Relaxed structures from a DFT study of Pt on P's site in free-standing monolayer phosphorene

They can include metastable forms and reference structures, such as a clean host or a free molecule. Learned potentials proposed many of the starting structures, and made any amorphous part.

A slab (P143Pt, charge +1), relaxed in HSE06:
144
Lattice="19.7035 0 0 0 27.4992 0 0 0 18" pbc="T T F"
P 1.696 25.605 7.532
P 18.008 25.605 7.531
P 0 27.024 7.616
P 3.338 27.098 7.69
P 16.366 27.098 7.688
P 4.978 25.606 7.79
P 14.726 25.606 7.788
P 6.609 27.096 7.84
P 13.094 27.096 7.838
P 8.23 25.605 7.882
P 11.473 25.605 7.881
P 9.852 27.091 7.875
P 4.925 2.706 8.029
P 14.779 2.707 8.026
P 8.206 2.754 8.004
P 11.497 2.755 8.002
P 0 22.513 8.007
P 6.57 22.514 8.048
P 9.852 22.481 8.028
P 13.134 22.514 8.046
P 1.616 2.599 8.142
P 18.089 2.599 8.141
P 6.546 4.207 8.115
P 9.852 4.226 8.098
P 13.158 4.207 8.113
P 8.198 21.02 8.114
P 11.506 21.02 8.113
P 1.66 21.08 8.128
P 18.044 21.08 8.127
P 3.255 22.594 8.12
P 16.449 22.594 8.118
P 0 4.077 8.175
P 3.23 4.097 8.193
P 16.474 4.097 8.191
P 4.883 21.106 8.167
P 14.821 21.106 8.165
P 1.638 7.25 8.345
P 18.066 7.25 8.344
P 4.91 7.267 8.312
P 8.204 7.282 8.29
P 11.499 7.282 8.289
P 14.794 7.267 8.31
P 6.552 8.739 8.344
P 9.852 8.748 8.331
P 13.152 8.739 8.342
P 1.642 16.468 8.32
P 4.92 16.466 8.317
P 8.204 16.473 8.307
P 11.499 16.473 8.305
P 14.784 16.466 8.314
P 18.062 16.468 8.318
P 0 17.934 8.278
P 3.282 17.937 8.281
P 6.557 17.939 8.269
P 9.852 17.937 8.265
P 13.147 17.939 8.266
P 16.422 17.937 8.278
P 0 8.715 8.379
P 3.267 8.729 8.367
P 16.437 8.729 8.365
P 1.641 11.859 8.398
P 4.922 11.862 8.389
P 8.208 11.865 8.377
P 11.496 11.865 8.376
P 14.781 11.862 8.386
P 18.064 11.859 8.397
P 0 13.327 8.387
P 3.28 13.329 8.384
P 6.564 13.331 8.375
P 9.852 13.332 8.367
P 13.14 13.331 8.373
P 16.424 13.329 8.382
P 1.549 25.089 9.697
P 18.155 25.089 9.697
P 3.333 0.208 9.853
P 16.371 0.208 9.851
P 4.966 24.972 9.936
P 14.737 24.972 9.934
Pt 0 27.28 9.938
P 6.599 0.323 9.955
P 13.105 0.323 9.953
P 9.852 0.368 9.974
P 4.92 1.738 10.031
P 14.784 1.738 10.029
P 8.207 1.826 10.033
P 11.497 1.826 10.031
P 0 23.566 9.972
P 8.224 24.878 9.999
P 11.481 24.878 9.998
P 1.574 1.493 10.105
P 18.129 1.493 10.104
P 6.554 23.443 10.072
P 9.852 23.396 10.065
P 13.151 23.443 10.07
P 3.23 23.633 10.118
P 16.474 23.634 10.117
P 6.567 4.884 10.245
P 9.852 4.895 10.23
P 13.137 4.884 10.243
P 1.637 20.333 10.238
P 8.207 20.316 10.234
P 11.497 20.316 10.233
P 18.067 20.333 10.237
P 0 4.834 10.281
P 3.285 4.85 10.3
P 16.419 4.85 10.298
P 4.915 6.338 10.347
P 14.789 6.338 10.345
P 8.206 6.36 10.326
P 11.498 6.361 10.325
P 9.852 18.845 10.307
P 0 18.863 10.312
P 3.276 18.861 10.32
P 6.558 18.855 10.31
P 13.146 18.854 10.308
P 16.427 18.861 10.318
P 4.918 20.332 10.268
P 14.786 20.331 10.265
P 1.636 6.31 10.38
P 18.068 6.31 10.379
P 6.566 9.537 10.432
P 9.852 9.538 10.422
P 13.138 9.538 10.43
P 16.42 9.54 10.449
P 8.21 11.01 10.445
P 11.495 11.01 10.444
P 0 14.204 10.445
P 3.284 14.204 10.443
P 6.57 14.204 10.434
P 9.852 14.209 10.425
P 13.135 14.204 10.432
P 16.42 14.204 10.44
P 1.641 15.675 10.411
P 4.926 15.674 10.408
P 8.208 15.679 10.398
P 11.496 15.679 10.397
P 14.778 15.675 10.405
P 18.062 15.675 10.409
P 0 9.539 10.458
P 3.283 9.54 10.451
P 1.641 11.012 10.469
P 4.926 11.012 10.458
P 14.778 11.012 10.456
P 18.062 11.012 10.468

A slab (P143Pt, net moment 1 μB), relaxed in HSE06:
144
Lattice="19.7035 0 0 0 27.4992 0 0 0 18" pbc="T T F"
P 19.563 26.639 7.498
P 11.515 2.722 7.935
P 14.812 2.739 7.873
P 18.056 2.767 7.881
P 13.156 4.19 7.938
P 16.423 4.255 7.906
P 16.427 26.887 7.889
P 13.111 26.999 7.941
P 8.238 2.728 7.983
P 0.059 4.164 7.996
P 3.325 4.195 8.042
P 6.608 4.211 8.002
P 9.877 4.195 7.965
P 8.231 7.324 8.022
P 11.514 7.325 8.006
P 14.791 7.317 8.014
P 18.082 7.294 8.039
P 9.872 8.794 8.039
P 13.156 8.794 8.039
P 16.445 8.77 8.05
P 17.933 25.264 7.979
P 11.454 25.545 8.037
P 14.721 25.496 8.004
P 9.832 27.036 8.015
P 1.702 2.702 8.145
P 4.977 2.736 8.065
P 1.66 7.286 8.061
P 4.944 7.307 8.051
P 0.021 8.758 8.064
P 3.293 8.764 8.072
P 6.58 8.784 8.053
P 1.646 11.877 8.098
P 4.929 11.88 8.095
P 8.215 11.887 8.088
P 11.5 11.892 8.087
P 14.784 11.887 8.089
P 18.067 11.881 8.095
P 0.005 13.347 8.114
P 3.285 13.347 8.113
P 6.568 13.352 8.109
P 9.855 13.359 8.107
P 13.143 13.358 8.109
P 16.427 13.352 8.112
P 1.634 16.457 8.141
P 4.918 16.457 8.139
P 8.2 16.458 8.14
P 11.485 16.459 8.143
P 14.771 16.461 8.145
P 18.054 16.459 8.143
P 6.557 17.927 8.149
P 9.833 22.483 8.15
P 13.113 22.468 8.147
P 8.173 25.585 8.11
P 6.538 27.061 8.12
P 3.275 17.925 8.154
P 9.841 17.927 8.156
P 13.126 17.927 8.162
P 16.412 17.929 8.158
P 19.696 17.926 8.158
P 1.63 21.033 8.171
P 8.181 21.028 8.164
P 11.469 21.006 8.168
P 14.757 21.002 8.18
P 18.05 21.045 8.17
P 4.901 21.053 8.164
P -0.001 22.512 8.197
P 3.253 22.523 8.191
P 6.549 22.511 8.171
P 16.385 22.483 8.188
P 4.883 25.598 8.2
P 3.319 27.155 8.229
P 1.507 26.099 8.797
Pt 0.106 0.378 9.453
P 16.464 0.364 9.916
P 14.831 1.826 9.919
P 18.075 1.84 9.89
P 13.167 0.405 9.977
P 11.546 1.885 10.004
P 13.16 4.978 10.032
P 16.424 4.966 10.019
P 9.903 0.428 10.06
P 8.287 1.91 10.064
P 0.006 4.954 10.078
P 3.324 5.001 10.114
P 6.613 5.018 10.086
P 9.885 4.999 10.052
P 1.647 6.435 10.129
P 14.795 6.449 10.071
P 18.069 6.428 10.1
P 4.963 6.48 10.124
P 8.255 6.48 10.087
P 11.53 6.456 10.064
P 0.009 9.563 10.148
P 6.583 9.574 10.142
P 9.867 9.576 10.132
P 13.145 9.573 10.132
P 16.429 9.563 10.138
P 14.737 24.822 10.14
P 6.634 0.472 10.162
P 1.676 1.9 10.235
P 5.062 2.003 10.168
P 3.295 9.568 10.154
P 1.649 11.033 10.167
P 4.936 11.039 10.163
P 8.223 11.044 10.155
P 11.507 11.046 10.154
P 14.79 11.037 10.154
P 18.071 11.032 10.161
P -0.001 14.149 10.2
P 3.282 14.149 10.198
P 6.565 14.149 10.196
P 16.419 14.149 10.199
P 9.848 14.151 10.195
P 13.135 14.151 10.197
P 1.64 15.617 10.211
P 4.923 15.618 10.209
P 8.205 15.619 10.21
P 11.49 15.619 10.212
P 14.777 15.62 10.214
P 18.061 15.618 10.212
P 3.275 18.734 10.237
P 6.549 18.739 10.231
P 9.83 18.731 10.24
P 13.115 18.722 10.25
P 16.411 18.734 10.242
P 19.691 18.734 10.24
P 1.632 20.2 10.243
P 4.908 20.209 10.236
P 8.192 20.206 10.241
P 11.475 20.198 10.25
P 18.051 20.205 10.243
P 6.564 23.334 10.249
P 9.84 23.339 10.213
P 13.109 23.341 10.204
P 8.201 24.811 10.206
P 11.474 24.814 10.151
P 18.038 24.796 10.151
P 3.421 0.57 10.271
P 14.757 20.194 10.259
P 3.291 23.288 10.283
P 16.367 23.337 10.253
P 19.645 23.284 10.287
P 4.909 24.794 10.284
P 1.616 24.694 10.502

A slab (P143Pt, net moment 1 μB), relaxed in HSE06:
144
Lattice="19.7035 0 0 0 27.4992 0 0 0 18" pbc="T T F"
P 19.573 26.886 7.709
P 17.973 25.397 7.843
P 16.393 26.945 7.805
P 14.805 2.713 7.935
P 14.716 25.516 7.926
P 13.106 27.018 7.909
P 4.964 2.727 8.026
P 8.237 2.729 7.989
P 11.516 2.721 7.958
P 18.088 2.7 7.955
P 0.045 4.15 8.045
P 3.326 4.202 8.049
P 6.599 4.201 8.036
P 9.879 4.197 8.009
P 13.163 4.185 7.998
P 16.451 4.179 8.008
P 1.643 25.62 8.021
P 4.891 25.639 8.026
P 8.184 25.589 8
P 11.455 25.56 7.967
P 9.834 27.05 7.953
P 3.253 27.13 8.029
P 6.562 27.081 7.994
P 1.704 2.709 8.141
P 1.657 7.281 8.137
P 4.946 7.301 8.127
P 8.229 7.309 8.107
P 11.514 7.304 8.101
P 14.798 7.294 8.109
P 18.079 7.282 8.129
P 6.584 8.776 8.147
P 9.873 8.775 8.141
P 13.16 8.767 8.141
P 16.442 8.756 8.149
P 1.63 21.036 8.148
P 8.169 21.008 8.136
P 11.461 20.985 8.127
P 14.755 20.984 8.13
P 18.049 21.022 8.134
P 13.107 22.448 8.076
P 6.54 22.495 8.11
P 9.823 22.461 8.085
P 16.387 22.464 8.11
P 19.688 22.496 8.125
P 0.017 8.749 8.158
P 3.293 8.756 8.161
P 1.645 11.865 8.202
P 4.927 11.867 8.2
P 8.213 11.871 8.195
P 11.499 11.873 8.193
P 14.783 11.871 8.194
P 18.066 11.867 8.199
P 0.004 13.334 8.211
P 3.284 13.335 8.212
P 6.568 13.337 8.209
P 9.854 13.341 8.206
P 13.141 13.34 8.206
P 16.425 13.337 8.208
P 1.633 16.445 8.209
P 4.912 16.443 8.21
P 8.193 16.442 8.206
P 11.48 16.439 8.204
P 14.769 16.44 8.204
P 18.054 16.442 8.205
P 3.273 17.914 8.2
P 6.551 17.912 8.195
P 9.836 17.907 8.192
P 13.123 17.905 8.191
P 16.411 17.908 8.191
P 19.694 17.911 8.197
P 4.883 21.049 8.161
P 3.248 22.527 8.151
Pt 0.121 0.35 9.758
P 16.426 0.291 9.882
P 9.882 0.393 10.022
P 13.146 0.36 9.976
P 18.067 1.743 9.972
P 11.529 1.849 10.013
P 14.813 1.788 9.969
P 18.016 24.844 10.003
P 3.345 0.438 10.128
P 6.62 0.408 10.065
P 5.003 1.885 10.096
P 8.259 1.872 10.051
P 0.011 4.927 10.132
P 13.159 4.94 10.102
P 16.436 4.927 10.115
P 3.327 4.963 10.142
P 6.602 4.971 10.135
P 9.88 4.959 10.11
P 9.826 23.346 10.135
P 13.106 23.341 10.122
P 8.196 24.828 10.101
P 11.469 24.809 10.073
P 14.737 24.817 10.053
P 1.578 24.886 10.13
P 4.909 24.865 10.125
P 1.734 1.93 10.232
P 1.656 6.401 10.192
P 4.961 6.443 10.186
P 8.245 6.435 10.162
P 11.526 6.418 10.152
P 14.801 6.404 10.158
P 18.074 6.4 10.183
P 0.009 9.546 10.246
P 3.294 9.549 10.249
P 16.429 9.547 10.239
P 6.582 9.554 10.24
P 9.866 9.554 10.235
P 13.148 9.55 10.234
P 1.623 20.238 10.235
P 4.905 20.241 10.246
P 8.188 20.232 10.231
P 11.472 20.224 10.227
P 14.755 20.224 10.228
P 18.045 20.235 10.226
P 3.246 23.416 10.204
P 6.538 23.379 10.159
P 16.381 23.354 10.155
P 19.662 23.391 10.166
P 1.649 11.017 10.269
P 4.935 11.02 10.267
P 8.223 11.024 10.262
P 11.508 11.023 10.258
P 14.789 11.019 10.26
P 18.07 11.016 10.265
P 3.279 14.154 10.291
P 6.563 14.154 10.289
P 9.847 14.156 10.285
P 13.133 14.157 10.285
P 16.417 14.156 10.287
P 19.7 14.156 10.289
P 1.637 15.625 10.288
P 4.92 15.625 10.289
P 8.203 15.626 10.286
P 11.489 15.626 10.284
P 14.775 15.627 10.284
P 18.058 15.626 10.285
P 3.266 18.769 10.266
P 6.544 18.766 10.261
P 9.827 18.758 10.257
P 13.114 18.751 10.258
P 16.406 18.762 10.256
P 19.688 18.767 10.261

A slab (P143Pt, charge -1), relaxed in HSE06:
144
Lattice="19.7035 0 0 0 27.4992 0 0 0 18" pbc="T T F"
P 19.461 26.691 7.504
P 16.425 26.866 7.842
P 17.898 25.198 7.877
P 13.104 27.003 7.935
P 11.524 2.764 8.034
P 14.829 2.786 7.969
P 18.077 2.792 8.037
P 14.708 25.497 7.967
P 11.447 25.553 8.018
P 9.834 27.049 8.031
P 8.237 2.766 8.104
P 9.88 4.23 8.116
P 13.169 4.227 8.084
P 16.447 4.29 8.075
P 13.108 22.422 8.121
P 16.362 22.439 8.141
P 9.827 22.452 8.133
P 8.173 25.602 8.101
P 6.551 27.087 8.14
P 4.971 2.763 8.223
P 0.082 4.18 8.221
P 6.599 4.236 8.18
P 8.233 7.336 8.224
P 11.517 7.337 8.204
P 14.794 7.326 8.211
P 18.086 7.299 8.239
P 9.874 8.803 8.249
P 13.159 8.802 8.245
P 1.629 16.435 8.245
P 4.909 16.432 8.243
P 8.191 16.431 8.244
P 11.478 16.428 8.246
P 14.768 16.434 8.248
P 18.051 16.435 8.246
P 3.269 17.902 8.222
P 6.549 17.901 8.218
P 9.834 17.896 8.224
P 13.119 17.896 8.234
P 16.408 17.904 8.225
P 19.691 17.904 8.224
P 14.746 20.948 8.192
P 1.626 21.023 8.173
P 4.889 21.043 8.17
P 8.169 21.005 8.17
P 11.457 20.969 8.176
P 18.045 21.021 8.167
P 3.244 22.519 8.167
P 6.543 22.495 8.154
P 19.694 22.499 8.157
P 4.883 25.644 8.183
P 3.311 4.209 8.252
P 1.662 7.284 8.271
P 4.949 7.314 8.259
P 0.027 8.76 8.277
P 3.292 8.763 8.287
P 6.582 8.793 8.264
P 16.449 8.776 8.254
P 1.644 11.861 8.286
P 4.926 11.865 8.283
P 8.213 11.874 8.275
P 11.499 11.88 8.273
P 14.784 11.874 8.273
P 18.067 11.866 8.28
P 0.005 13.331 8.281
P 3.282 13.331 8.281
P 6.565 13.336 8.276
P 9.852 13.345 8.272
P 13.143 13.345 8.273
P 16.428 13.338 8.277
P 3.319 27.199 8.261
P 1.696 2.691 8.408
P 1.492 26.119 8.696
Pt 0.209 0.421 9.406
P 16.489 0.309 9.883
P 13.181 0.373 9.985
P 14.864 1.767 9.961
P 18.105 1.775 9.993
P 9.92 0.401 10.092
P 11.566 1.852 10.068
P 11.472 24.793 10.122
P 14.732 24.802 10.097
P 18.01 24.805 10.058
P 6.655 0.433 10.207
P 8.302 1.876 10.153
P 9.891 4.989 10.217
P 13.167 4.968 10.195
P 16.428 4.96 10.201
P 3.264 23.325 10.245
P 6.55 23.337 10.222
P 9.834 23.327 10.186
P 13.106 23.324 10.164
P 16.362 23.323 10.197
P 19.638 23.318 10.229
P 8.198 24.799 10.185
P 5.068 1.938 10.29
P 0.002 4.961 10.308
P 3.335 5.003 10.325
P 6.617 5.014 10.274
P 1.652 6.436 10.339
P 11.536 6.445 10.251
P 14.798 6.442 10.26
P 18.064 6.435 10.299
P 4.972 6.484 10.328
P 8.263 6.472 10.281
P 9.869 9.588 10.339
P 13.147 9.583 10.336
P 16.43 9.57 10.343
P 14.793 11.047 10.347
P 11.508 11.058 10.349
P 6.559 14.169 10.348
P 9.843 14.169 10.346
P 13.133 14.171 10.347
P 16.418 14.17 10.35
P 1.636 15.64 10.333
P 4.918 15.639 10.331
P 8.199 15.639 10.332
P 11.486 15.637 10.333
P 14.775 15.64 10.335
P 18.058 15.64 10.334
P 9.819 18.743 10.29
P 13.104 18.725 10.306
P 3.266 18.76 10.284
P 6.536 18.761 10.279
P 16.411 18.752 10.291
P 19.687 18.762 10.287
P 1.625 20.229 10.261
P 4.9 20.234 10.256
P 8.183 20.22 10.261
P 11.467 20.204 10.274
P 14.745 20.198 10.288
P 18.046 20.232 10.26
P 4.903 24.805 10.252
P 3.411 0.524 10.352
P 0.009 9.568 10.361
P 3.296 9.574 10.367
P 6.585 9.584 10.351
P 1.649 11.041 10.365
P 4.936 11.048 10.362
P 18.071 11.04 10.356
P 8.224 11.056 10.352
P 3.278 14.17 10.351
P 19.7 14.17 10.352
P 1.594 24.751 10.427
P 1.699 1.875 10.496

A slab (P143Pt, charge +1), relaxed in r2SCAN+rVV10:
144
Lattice="19.7268 0 0 0 27.5215 0 0 0 18" pbc="T T F"
P 1.694 25.591 7.606
P 18.033 25.59 7.604
P -0.001 27.009 7.625
P 3.333 27.092 7.728
P 16.393 27.091 7.725
P 4.98 25.609 7.842
P 14.746 25.607 7.841
P 8.238 25.611 7.929
P 11.489 25.611 7.929
P 6.612 27.098 7.877
P 9.863 27.095 7.911
P 13.114 27.098 7.876
P 4.934 2.692 7.998
P 8.218 2.734 7.984
P 11.51 2.734 7.984
P 14.794 2.693 7.997
P 1.622 2.599 8.093
P 18.104 2.6 8.091
P 0.001 4.075 8.104
P 3.242 4.095 8.125
P 16.485 4.096 8.125
P 6.559 4.192 8.064
P 9.864 4.208 8.054
P 13.168 4.192 8.064
P 8.209 21.029 8.146
P 11.518 21.028 8.146
P 0 22.539 8.068
P 6.58 22.522 8.089
P 9.863 22.491 8.072
P 13.147 22.522 8.088
P 1.641 7.252 8.25
P 4.917 7.265 8.222
P 8.215 7.281 8.205
P 11.513 7.281 8.204
P 14.81 7.265 8.222
P 18.087 7.252 8.249
P 9.864 8.748 8.241
P 1.656 21.096 8.151
P 4.894 21.109 8.191
P 14.833 21.109 8.191
P 18.072 21.095 8.151
P 3.264 22.596 8.151
P 16.463 22.595 8.15
P 0 8.717 8.282
P 3.273 8.73 8.271
P 6.561 8.739 8.251
P 13.166 8.739 8.25
P 16.454 8.73 8.27
P 1.643 11.868 8.315
P 4.929 11.87 8.306
P 8.218 11.872 8.296
P 11.509 11.872 8.296
P 14.798 11.87 8.305
P 18.084 11.868 8.314
P 0 13.336 8.316
P 3.284 13.338 8.313
P 6.572 13.341 8.305
P 9.864 13.341 8.299
P 13.155 13.341 8.305
P 16.443 13.338 8.313
P 1.643 16.481 8.285
P 4.926 16.476 8.283
P 8.214 16.483 8.278
P 11.513 16.483 8.278
P 14.801 16.476 8.283
P 18.084 16.481 8.285
P 0 17.947 8.263
P 3.286 17.948 8.266
P 9.863 17.948 8.257
P 16.441 17.948 8.265
P 6.565 17.95 8.258
P 13.162 17.95 8.258
P 1.562 25.088 9.792
P 18.164 25.087 9.791
P 3.329 0.238 9.892
P 16.398 0.237 9.889
Pt 0.001 27.395 9.936
P 6.602 0.341 9.991
P 13.126 0.34 9.99
P 9.864 0.38 10.01
P 4.926 1.765 10.033
P 8.217 1.841 10.043
P 11.511 1.841 10.042
P 14.802 1.765 10.032
P 4.967 24.966 10
P 14.76 24.965 9.999
P 1.585 1.557 10.101
P 18.141 1.556 10.099
P 6.562 23.443 10.13
P 9.863 23.401 10.124
P 13.164 23.443 10.129
P 0 23.574 10.059
P 8.232 24.882 10.059
P 11.495 24.882 10.058
P 0 4.85 10.215
P 3.288 4.866 10.238
P 6.574 4.901 10.196
P 9.864 4.913 10.187
P 13.153 4.901 10.196
P 16.439 4.866 10.238
P 3.24 23.613 10.169
P 16.486 23.612 10.169
P 1.636 6.326 10.305
P 18.091 6.327 10.305
P 4.919 6.356 10.278
P 8.216 6.379 10.261
P 11.512 6.379 10.261
P 14.808 6.356 10.278
P 9.864 9.536 10.345
P 3.278 18.845 10.33
P 6.565 18.836 10.325
P 9.863 18.827 10.325
P 13.162 18.836 10.325
P 16.448 18.845 10.329
P 0 18.851 10.322
P 1.64 20.321 10.265
P 4.923 20.315 10.297
P 8.216 20.3 10.27
P 11.51 20.3 10.27
P 14.803 20.315 10.296
P 18.087 20.321 10.265
P 0 9.537 10.375
P 3.287 9.537 10.368
P 6.574 9.535 10.353
P 13.154 9.535 10.352
P 16.44 9.537 10.368
P 1.643 11.009 10.392
P 4.931 11.01 10.382
P 8.219 11.008 10.371
P 11.509 11.008 10.371
P 14.796 11.01 10.382
P 18.084 11.009 10.392
P 0 14.19 10.396
P 3.287 14.189 10.394
P 6.576 14.187 10.388
P 9.864 14.192 10.38
P 13.151 14.188 10.387
P 16.44 14.189 10.394
P 1.643 15.66 10.378
P 4.932 15.66 10.377
P 8.218 15.663 10.371
P 11.509 15.663 10.371
P 14.796 15.66 10.377
P 18.084 15.661 10.378

A slab (P143Pt, charge +1), relaxed in rev-vdW-DF2:
144
Lattice="19.8523 0 0 0 27.2467 0 0 0 18" pbc="T T F"
P 1.707 25.318 7.568
P 18.145 25.318 7.568
P 0 26.757 7.627
P 3.357 26.844 7.705
P 16.496 26.845 7.705
P 5.013 25.335 7.827
P 14.84 25.335 7.827
P 8.292 25.334 7.911
P 11.56 25.334 7.911
P 6.658 26.847 7.854
P 9.926 26.843 7.887
P 13.194 26.848 7.854
P 4.966 2.652 7.973
P 8.271 2.702 7.957
P 11.581 2.702 7.957
P 14.886 2.652 7.973
P 6.598 4.181 8.044
P 9.926 4.202 8.034
P 13.254 4.181 8.044
P 0 22.344 8.042
P 1.634 2.548 8.087
P 18.218 2.548 8.087
P 0 4.045 8.085
P 3.259 4.074 8.104
P 16.593 4.074 8.104
P 8.26 20.802 8.135
P 11.593 20.802 8.135
P 1.67 20.882 8.129
P 18.182 20.882 8.129
P 6.622 22.322 8.075
P 9.926 22.287 8.057
P 13.231 22.323 8.075
P 3.285 22.411 8.15
P 16.567 22.411 8.15
P 1.649 7.167 8.249
P 4.944 7.18 8.22
P 8.265 7.195 8.199
P 11.587 7.195 8.199
P 14.908 7.18 8.22
P 18.203 7.167 8.249
P 6.6 8.677 8.249
P 9.926 8.687 8.238
P 13.252 8.677 8.25
P 4.92 20.893 8.181
P 14.932 20.893 8.181
P 0 8.656 8.284
P 3.291 8.669 8.273
P 16.561 8.669 8.273
P 1.653 11.737 8.318
P 4.959 11.739 8.307
P 8.27 11.742 8.295
P 11.583 11.742 8.295
P 14.893 11.739 8.307
P 18.2 11.737 8.318
P 0 13.229 8.317
P 3.305 13.231 8.313
P 6.613 13.234 8.305
P 9.926 13.235 8.296
P 13.239 13.234 8.305
P 16.548 13.231 8.313
P 1.654 16.306 8.275
P 4.957 16.303 8.276
P 8.265 16.315 8.269
P 11.587 16.315 8.269
P 14.895 16.303 8.277
P 18.198 16.306 8.276
P 0 17.796 8.254
P 3.307 17.798 8.257
P 6.603 17.806 8.253
P 9.926 17.804 8.253
P 13.249 17.806 8.253
P 16.546 17.798 8.257
P 1.557 24.883 9.782
P 18.295 24.883 9.782
P 3.355 0.211 9.903
P 16.497 0.211 9.904
P 6.651 0.324 10
P 13.202 0.324 10
P 9.926 0.366 10.019
P 4.96 1.765 10.045
P 14.892 1.765 10.044
P 5.004 24.751 10.02
P 14.848 24.751 10.02
Pt 0 27.073 9.974
P 1.593 1.538 10.133
P 18.259 1.539 10.133
P 8.271 1.85 10.051
P 11.581 1.85 10.051
P 9.926 23.153 10.146
P 0 23.334 10.07
P 8.286 24.66 10.077
P 11.566 24.66 10.077
P 0 4.772 10.231
P 6.615 4.828 10.214
P 9.926 4.843 10.205
P 13.237 4.828 10.214
P 6.605 23.198 10.154
P 13.247 23.198 10.154
P 3.255 23.389 10.205
P 16.597 23.389 10.205
P 3.307 4.789 10.255
P 16.545 4.789 10.256
P 1.646 6.272 10.337
P 4.948 6.305 10.31
P 8.266 6.331 10.29
P 11.586 6.331 10.29
P 14.904 6.305 10.31
P 18.207 6.272 10.338
P 0 18.662 10.347
P 8.267 20.133 10.296
P 11.585 20.133 10.296
P 1.649 20.156 10.279
P 4.951 20.15 10.324
P 14.901 20.15 10.324
P 18.204 20.156 10.279
P 0 9.429 10.413
P 3.308 9.429 10.406
P 6.615 9.425 10.387
P 9.926 9.425 10.378
P 13.237 9.425 10.387
P 16.545 9.429 10.406
P 1.654 10.925 10.432
P 4.963 10.925 10.42
P 8.271 10.922 10.407
P 11.581 10.922 10.407
P 14.889 10.925 10.42
P 18.199 10.925 10.432
P 0 14.043 10.431
P 3.307 14.042 10.428
P 6.619 14.041 10.421
P 9.926 14.048 10.411
P 13.234 14.041 10.421
P 16.545 14.042 10.429
P 1.653 15.538 10.406
P 4.963 15.537 10.407
P 8.269 15.542 10.399
P 11.583 15.542 10.399
P 14.89 15.537 10.407
P 18.199 15.538 10.406
P 6.603 18.646 10.357
P 9.926 18.636 10.358
P 13.249 18.646 10.357
P 3.296 18.656 10.356
P 16.556 18.656 10.357

A slab (P143Pt, net moment 1 μB), relaxed in rev-vdW-DF2:
144
Lattice="19.8523 0 0 0 27.2467 0 0 0 18" pbc="T T F"
P 19.686 26.415 7.454
P 14.922 2.699 7.893
P 18.19 2.725 7.898
P 16.545 4.24 7.941
P 16.551 26.647 7.878
P 13.209 26.774 7.95
P 8.297 2.684 8.015
P 11.6 2.681 7.964
P 0.059 4.141 8.031
P 6.652 4.189 8.042
P 9.948 4.178 8.004
P 13.253 4.173 7.974
P 18.071 24.995 7.963
P 14.827 25.242 8.009
P 11.541 25.295 8.044
P 9.909 26.811 8.028
P 5.01 2.688 8.099
P 3.343 4.166 8.078
P 1.67 7.195 8.12
P 4.977 7.216 8.112
P 8.291 7.238 8.079
P 11.599 7.241 8.061
P 14.899 7.232 8.069
P 18.217 7.205 8.097
P 0.02 8.69 8.131
P 3.314 8.696 8.14
P 6.625 8.719 8.119
P 9.944 8.733 8.102
P 13.253 8.734 8.101
P 16.568 8.705 8.113
P 8.274 11.75 8.141
P 11.585 11.756 8.139
P 14.895 11.751 8.141
P 9.926 13.247 8.149
P 13.211 22.279 8.149
P 8.24 25.334 8.116
P 6.594 26.835 8.125
P 1.702 2.641 8.19
P 1.656 11.739 8.156
P 4.962 11.742 8.151
P 18.203 11.744 8.15
P 0.004 13.233 8.16
P 3.307 13.233 8.16
P 6.614 13.238 8.155
P 13.242 13.247 8.151
P 16.551 13.24 8.155
P 1.645 16.288 8.162
P 4.951 16.285 8.161
P 8.258 16.285 8.16
P 11.57 16.286 8.16
P 14.883 16.29 8.16
P 18.191 16.289 8.161
P 3.299 17.779 8.171
P 6.603 17.78 8.162
P 9.912 17.778 8.166
P 13.225 17.78 8.172
P 16.537 17.783 8.17
P 19.844 17.78 8.173
P 1.643 20.836 8.18
P 8.239 20.819 8.168
P 11.554 20.792 8.172
P 14.872 20.793 8.185
P 18.191 20.85 8.171
P 4.93 20.857 8.173
P 0.003 22.341 8.212
P 6.597 22.331 8.176
P 9.906 22.295 8.151
P 16.509 22.304 8.196
P 3.271 22.355 8.215
P 4.922 25.354 8.196
P 3.347 26.938 8.218
P 1.53 25.818 8.724
Pt 0.115 0.372 9.436
P 18.22 1.814 9.945
P 16.593 0.324 9.964
P 13.268 0.378 10.039
P 14.951 1.813 9.982
P 9.978 0.4 10.127
P 8.348 1.902 10.14
P 11.634 1.881 10.078
P 9.958 4.923 10.142
P 13.258 4.901 10.121
P 16.544 4.885 10.103
P 6.683 0.438 10.224
P 5.091 1.983 10.243
P 0 4.867 10.165
P 3.345 4.912 10.201
P 6.661 4.939 10.178
P 1.656 6.369 10.233
P 4.995 6.421 10.229
P 8.314 6.427 10.188
P 11.615 6.404 10.163
P 14.905 6.395 10.17
P 18.203 6.368 10.203
P 9.94 9.47 10.242
P 13.242 9.467 10.241
P 16.55 9.455 10.249
P 11.563 24.603 10.203
P 14.848 24.619 10.191
P 18.183 24.62 10.182
P 3.433 0.527 10.327
P 1.677 1.878 10.326
P 0.006 9.453 10.262
P 3.317 9.458 10.27
P 6.631 9.465 10.254
P 1.659 10.948 10.277
P 18.205 10.947 10.269
P 4.971 10.954 10.273
P 8.283 10.962 10.261
P 11.591 10.967 10.259
P 14.9 10.955 10.259
P 3.305 14.009 10.286
P 6.613 14.007 10.283
P 9.92 14.011 10.278
P 13.234 14.013 10.28
P 16.542 14.011 10.284
P 19.85 14.01 10.287
P 1.651 15.502 10.284
P 4.958 15.502 10.284
P 8.264 15.504 10.283
P 11.575 15.504 10.282
P 14.888 15.506 10.283
P 18.196 15.503 10.284
P 9.902 18.544 10.296
P 13.214 18.534 10.305
P 3.298 18.553 10.298
P 6.595 18.556 10.288
P 16.536 18.552 10.298
P 19.838 18.555 10.3
P 1.643 20.044 10.299
P 8.252 20.045 10.294
P 11.561 20.034 10.303
P 14.868 20.033 10.312
P 18.186 20.048 10.294
P 4.944 20.052 10.292
P 6.611 23.111 10.301
P 9.915 23.106 10.264
P 13.211 23.108 10.254
P 16.501 23.124 10.306
P 19.799 23.079 10.345
P 4.948 24.601 10.333
P 8.267 24.605 10.259
P 3.31 23.077 10.351
P 1.627 24.524 10.546
